First-principles data

Within r2SCAN, Ta segregant at the N-terminated Ir(111)/TiN(111) coincidence interface (one solute atom per 1.02 nm², with TiN strained 0.8% and 0.8% to fit a 16:13 surface-cell match at 13.9° rotation) (remark: this method missed its lab check; an idealized interface, with no sites tried inside the TiN) is found to have a Rice-Wang embrittlement energy per solute atom, signed negative for embrittlers and positive for cohesion enhancers, solute ending up on the TiN fracture surface of 1.67 eV and a solute-induced change in the work of separation per unit area, with the solute left on the TiN fracture surface of 0.26 J/m2.

A Ga atom (neighbours O at 1.82, 1.84, 1.85 and 1.88 Å; nearest metal Zn at 2.98 Å; 4.24 Å from the defect) at an O vacancy with one H 2.7 Å away (charge 0; as H on metal; the missing O was bonded to 1 In, 1 Ga and 2 Zn; the metals nearest to the vacant site are Ga at 1.7 Å, In at 2.0 Å, Zn at 2.8 Å, Zn at 3.0 Å and Zn at 3.0 Å) in non-crystalline In–Ga–Zn oxide with [In]:[Ga]:[Zn] = 3:1:2 was studied in LAK on r2SCAN geometries (remark: not checked against measurements; a learned potential made the glass; it may ionize in a larger cell; the isotropic part lacks core polarization; this form is never the stable one in HSE06), where its A_iso(⁶⁹Ga) equals 39.2 MHz, its smallest-magnitude ⁶⁹Ga A-tensor principal value equals 37.3 MHz, its ⁶⁹Ga hyperfine coupling Ayy (intermediate-magnitude principal value) equals 37.9 MHz and its ⁶⁹Ga hyperfine tensor eigenvalue of greatest magnitude equals 42.5 MHz.

Decohesion at a (111) layer of phosphorus atoms substituting for rhodium in Rh (Fm-3m, #225) (P areal density 4.0 nm⁻², i.e. 1 per 4 in-plane primitive cells, uncharged cell, interlayer spacing 2.19 Å at the cut) was studied in RPBE on rescaled r2SCAN geometries (remark: not checked against measurements), where its energy per unit cross-sectional area to cleave into two relaxed surfaces equals 2.90 J/m2.

Within rev-vdW-DF2, the reaction 2 [AlH(CH3)2]2(g) + 1/4 [CuCl]4(g) → CuAl(s) + 2 Al(CH3)3(g) + Al(CH3)2Cl(g) + 2 H2(g) (remark: this method missed its lab check, putting depositions too far uphill) is found to have a reaction energy (electronic) of -0.48 eV, a Gibbs reaction energy at 200 °C, all gases at 1 bar each of -2.45 eV, a Gibbs reaction energy at 300 °C, all gases at 1 bar each of -2.82 eV and a Gibbs reaction energy at 400 °C, all gases at 1 bar each of -3.20 eV.